Simulation summary

r2SCAN+U gives Fr4NpO5 (I4, #79) a net spin moment of 0.10 μB/atom.